Simulation summary

compound & symmetry & functional & remark & result \\
\hline
K4CuV5O15Cl & P4 & r2SCAN+U & - & Curie Weiss temperature -0.34 K \\
triclinic C$_2$H$_9$AsN$_4$O$_4$S & No. 2 & r2SCAN with spin–orbit coupling & - & valence spin splitting 0.00 meV; valence spin splitting coefficient α 0.00 eV Å; conduction spin splitting 0.00 meV; conduction spin splitting coefficient α 0.00 eV Å \\
monoclinic Tl$_3$AtF$_2$ & No. 11 & r2SCAN+rVV10 & - & electron density of states mass 1.6 m_e; effective density of conduction states at 300 K 5e+19 per cm³; distance to the next conduction band 0.12 eV; hole mass 0.58 m_e; hole density of states mass 0.68 m_e; effective density of valence states at 300 K 1.4e+19 per cm³ \\
Cu2Au7Ga2 & C2/m & r2SCAN & - & field gradient Vzz (Cu) 1.92 ×10²¹ V/m²; field gradient's asymmetry (Cu) 0.74; quadrupole coupling size (Cu) 10.2 MHz; highest NQR line (Cu) 5.55 MHz; field gradient Vzz (Ga) 3.72 ×10²¹ V/m²; field gradient's asymmetry (Ga) 0.95 \\
tetragonal ScCaAs & No. 129 & r2SCAN & - & largest spin moment within a sphere 0.34 μB \\
monoclinic NpLaSr$_2$O$_6$ & No. 14 & r2SCAN+U & - & mean Bader basin volume (Sr) 17.3 Å³; mean Bader basin volume (La) 18.6 Å³; mean Bader basin volume (Np) 15.1 Å³; mean Bader basin volume (O) 15.7 Å³ \\
tetragonal CuKAsO$_4$ & No. 82 & r2SCAN & - & formation energy -1.35 eV/atom \\
trigonal In$_7$HfMg$_4$ & No. 164 & r2SCAN & - & interband ε2 (0.5 eV) 77; interband ε2 (0.75 eV) 107; interband ε2 (1 eV) 90; interband ε2 (1.25 eV) 71; interband ε2 (1.5 eV) 46; interband ε2 (2 eV) 30 \\
monoclinic YKP$_2$O$_6$ & No. 15 & r2SCAN & - & electron effective mass 1.10 m_e \\
LaRhGeN & P4/nmm & r2SCAN & - & permittivity at 633 nm (ε1) 6.7; permittivity at 633 nm (ε2) 5.1 \\
Sr3Ce2PuAs6 & C2/m & r2SCAN+rVV10 & - & energy above hull 5 meV/atom; cohesive energy 4.50 eV/atom; density 6.08 g/cm³; formation energy with spin-orbit coupling -1.464 eV/atom \\
Ir & - & r2SCAN & - & unscreened plasma energy of free electrons 10.80 eV; plasmonic quality −ε1/ε2 at 633 nm 0.58; sunlight absorbed by an opaque piece 20 %; daylight through a 10 nm film 10 %; mean interband ε2 from 800 to 2500 nm 42 \\
Ca3MgPt8 & R3m & r2SCAN & metallic, and in good metals electrons carry most of the heat & bulk over shear modulus 2.40; longitudinal sound speed 4.30 km/s; transverse sound speed 2.22 km/s; mean sound speed 2.49 km/s; Debye temperature 281 K; minimum lattice thermal conductivity 0.70 W/(m K) \\
orthorhombic GaCr$_5$ & No. 65 & r2SCAN & - & absorption of a small sphere in water (400 to 700 nm) 9.0 μm²/μm³; absorption of a small sphere in water (700 to 1350 nm) 3.2 μm²/μm³ \\
BaCu3F9 & Amm2 & r2SCAN shifted to the HSE06 gap & - & refractive index at 589 nm (along a) 2.24; refractive index at 589 nm (along b) 0.06; refractive index at 589 nm (along c) 1.41 \\
orthorhombic Nb$_2$TiSi$_6$ & No. 21 & r2SCAN & - & plasma frequency 3.75 eV; rms Fermi velocity 5.70 ×10⁵ m/s; resistivity times mean free path 22.5 ×10⁻¹⁶ Ω m²; lowest plasma frequency 3.42 eV; highest plasma frequency 4.14 eV; resistivity times mean free path along best axis 20.9 ×10⁻¹⁶ Ω m² \\
orthorhombic Ga$_2$Se$_3$ & - & r2SCAN+rVV10 & - & mean Bader basin volume (Ga) 14.6 Å³; mean Bader basin volume (Se) 31.3 Å³ \\
triclinic C$_7$H$_{12}$AgBrN$_2$O$_7$S & No. 2 & r2SCAN+rVV10 & - & distance to the next valence band 0.04 eV \\
Rb2Hg(HF2)F4 & C2/m & r2SCAN & - & nearest neighbours (H–F) 1.15 Å; nearest neighbours (Hg–F) 2.05 Å; nearest neighbours (Rb–F) 2.86 Å \\
PdPtBi2 & P-3m1 & r2SCAN & - & nearest neighbours (Pd–Pt) 2.82 Å; nearest neighbours (Pt–Bi) 2.85 Å \\
monoclinic ZnAgIrLa$_2$ & No. 11 & r2SCAN & - & unscreened plasma energy of free electrons 2.83 eV; least unscreened plasma energy over polarisations 2.24 eV; lowest plasmon 12.11 eV; plasmonic quality −ε1/ε2 at 633 nm 0.14; sunlight absorbed by an opaque piece 41 %; daylight through a 10 nm film 31 % \\
tetragonal In$_4$Pd$_5$Sc & No. 123 & r2SCAN & - & absorption of a small sphere in water (400 to 700 nm) 26 μm²/μm³; absorption of a small sphere in water (700 to 1350 nm) 6.2 μm²/μm³ \\
La2RhGe3 & Pmm2 & r2SCAN & - & interband ε2 (3 eV) 12; interband ε2 (5 eV) 9.9 \\
rhombohedral Cu$_3$Fr$_3$Sb$_2$ & No. 166 & r2SCAN+rVV10 shifted to the HSE06 gap & - & calculated onset above band gap 0.03 eV; onset of direct absorption at 10 per μm 2.42 eV; direct absorption at 589 nm 1.6 per μm; efficiency of an ideal solar cell 0.5 μm thick by direct absorption 23.1 % \\